First-principles data

gas-phase reaction SnMe3(tBu) → SnHMe3 + Me2C=CH2 / CCSD(T)//PBE0-D3(BJ) (remark: not checked against measurements) / ΔH(298 K) of reaction 88.4 kJ/mol
the gas-phase silylation WH2Cp2 + SiH4 → WH2(SiH3)Cp + CpH / PW6B95-D3(BJ)//ωB97X-D3(BJ) (remark: not checked against measurements; a ground state's spin is unsure; strong spin-orbit coupling is left out) / molar reaction enthalpy Δ_rH at T = 298 K 319.8 kJ/mol
gas-phase reaction GeMe3(OEt) → GeHMe3 + MeCHO / r²SCAN-D4//PBE0-D3(BJ) (remark: not checked against measurements) / ΔH(298 K) of reaction 105.7 kJ/mol
gas-phase silylation Co(acac)2 + SiH4 → Co(SiH3)(acac) + Hacac, Hacac: acetylacetone (enol), acac: acetylacetonate / PBE0-D3(BJ)//ωB97X-D3(BJ) (remark: not checked against measurements) / molar reaction enthalpy Δ_rH at T = 298 K 160.1 kJ/mol
gas-phase ligand-exchange reaction ScCl3 + AlH3 → ScHCl2 + AlH2Cl / PW6B95-D3(BJ)//ωB97X-D3(BJ) (remark: not checked against measurements) / molar reaction enthalpy Δ_rH at T = 298 K 58.6 kJ/mol
gas-phase reaction SiHMe3 + H2O → SiMe3(OH) + H2 / CCSD(T)//PBE0-D3(BJ) / ΔH(298 K) of reaction -91.7 kJ/mol
gas-phase reaction BH2N(C(CH3)(NCH(CH3)2))(CH(CH3)2) → BH2N(C(CH3)(NCH(CH3)2))(CHCH3) + CH3 / ωB97M-V//PBE0-D3(BJ) (remark: not checked against measurements) / enthalpy change for the reaction at 298 K 324.7 kJ/mol
gas-phase reaction Ge(NEt2)4 + HF → GeF(NEt2)3 + HNEt2 / ωB97M(2)//PBE0-D3(BJ) (remark: not checked against measurements) / ΔH(298 K) of reaction -69.9 kJ/mol
the gas-phase ligand exchange TaF5 + SiH2Cl2 → TaClF4 + SiH2ClF / ωB97M-V//ωB97X-D3(BJ) (remark: not checked against measurements) / molar reaction enthalpy Δ_rH at T = 298 K -12.3 kJ/mol / Gibbs free energy of reaction at 100 °C and 1 bar -16.9 kJ/mol / Gibbs free energy of reaction at 200 °C and 1 bar -18.1 kJ/mol / Gibbs free energy of reaction at 300 °C and 1 bar -19.2 kJ/mol / Gibbs free energy of reaction at 400 °C and 1 bar -20.2 kJ/mol
gas-phase reaction V(OEt)4 + NH3 → V(NH2)(OEt)3 + EtOH / r²SCAN-D4//PBE0-D3(BJ) (remark: not checked against measurements) / ΔH(298 K) of reaction 52.6 kJ/mol
gas-phase reaction Al(CH3CH(CH3)O)(CH3)2 → Al(CH3CHO)(CH3)2 + CH3 / PBE0-D3(BJ) (remark: not checked against measurements) / enthalpy change for the reaction at 298 K 342.0 kJ/mol / reaction entropy at 298 K and 1 bar 183 J/(mol K)
gas-phase reaction CoCl2(tmeda) + SiH4 → CoHCl(tmeda) + SiH3Cl, tmeda: tetramethylethylenediamine / r²SCAN-D4//PBE0-D3(BJ) (remark: not checked against measurements) / ΔH(298 K) of reaction 92.0 kJ/mol
gas-phase reaction Al(CH3CH(CH3)O)(CH3)2 → Al(CH3CH(CH3)O)(CH3) + CH3 / rev-vdW-DF2//PBE0-D3(BJ) (remark: not checked against measurements) / enthalpy change for the reaction at 298 K 326.6 kJ/mol
ligand exchange between TiBr4 and SiH3N(CH3)2 to give Ti(N(CH3)2)Br3 and SiH3Br in the gas phase / CCSD(T)//ωB97X-D3(BJ) (remark: not checked against measurements) / molar reaction enthalpy Δ_rH at T = 298 K -14.8 kJ/mol
gas-phase reaction SiCl3(NHMe) → SiHCl3 + HN=CH2 / ωB97M-V//PBE0-D3(BJ) in PySCF (remark: not checked against measurements) / ΔH(298 K) of reaction 185.1 kJ/mol
the gas-phase reaction Si(CH3)3(OC(CF3)(CHC(CF3)(O))) → Si(CH3)3(OH) + CF3CCC(CF3)O / r²SCAN-D4//PBE0-D3(BJ) (remark: not checked against measurements) / enthalpy change for the reaction at 298 K 199.5 kJ/mol
the gas-phase ligand exchange HfF4 + AlH3 → HfHF3 + AlH2F / PW6B95-D3(BJ)//ωB97X-D3(BJ) (remark: not checked against measurements) / molar reaction enthalpy Δ_rH at T = 298 K 26.2 kJ/mol
the gas-phase reaction WMe6 + NH3 → WMe5(NH2) + CH4 / ωB97M(2)//PBE0-D3(BJ) (remark: not checked against measurements) / ΔH(298 K) of reaction -92.9 kJ/mol
the gas-phase addition RuOF4 + HCl → Ru(OH)ClF4 / ωB97M-V//ωB97X-D3(BJ) (remark: not checked against measurements; spin-contaminated) / molar reaction enthalpy Δ_rH at T = 298 K 47.3 kJ/mol / Gibbs free energy of reaction at 100 °C and 1 bar 90.2 kJ/mol / Gibbs free energy of reaction at 200 °C and 1 bar 101.4 kJ/mol / Gibbs free energy of reaction at 300 °C and 1 bar 112.4 kJ/mol / Gibbs free energy of reaction at 400 °C and 1 bar 123.2 kJ/mol
gas-phase ligand-exchange reaction Al(CH3)2Cl + AlI3 → Al(CH3)ClI + Al(CH3)I2 / PBE0-D3(BJ)//ωB97X-D3(BJ) (remark: not checked against measurements) / molar reaction enthalpy Δ_rH at T = 298 K -12.0 kJ/mol
gas-phase reaction Zn(C2H5)2 + HCl → Zn(C2H5)Cl + C2H6 / ωB97M-V//ωB97X-D3(BJ) / molar reaction enthalpy Δ_rH at T = 298 K -170.9 kJ/mol / Gibbs free energy of reaction at 100 °C and 1 bar -170.0 kJ/mol / Gibbs free energy of reaction at 200 °C and 1 bar -169.9 kJ/mol / Gibbs free energy of reaction at 300 °C and 1 bar -169.7 kJ/mol / Gibbs free energy of reaction at 400 °C and 1 bar -169.3 kJ/mol
gas-phase reaction Al(C2H5)F2 → Al(C2H5)F + F / r²SCAN+rVV10//PBE0-D3(BJ) (remark: not checked against measurements) / enthalpy change for the reaction at 298 K 650.0 kJ/mol
the gas-phase reaction MoOCl4 + Si(OH)(OSiH3)3 → MoO(OSi(OSiH3)3)Cl3 + HCl, second reactant: a molecular model of a lone silanol; surface modeled: silica / r²SCAN-D4//ωB97X-D3(BJ) (remark: not checked against measurements; the new group bends back onto the metal, which a surface may not allow) / molar reaction enthalpy Δ_rH at T = 298 K -28.6 kJ/mol
gas-phase ligand-exchange reaction TaBr5 + Zn(C2H5)2 → Ta(C2H5)Br4 + Zn(C2H5)Br / ωB97M-V//ωB97X-D3(BJ) (remark: not checked against measurements) / molar reaction enthalpy Δ_rH at T = 298 K -63.7 kJ/mol / Gibbs free energy of reaction at 100 °C and 1 bar -65.3 kJ/mol / Gibbs free energy of reaction at 200 °C and 1 bar -65.9 kJ/mol / Gibbs free energy of reaction at 300 °C and 1 bar -66.6 kJ/mol / Gibbs free energy of reaction at 400 °C and 1 bar -67.4 kJ/mol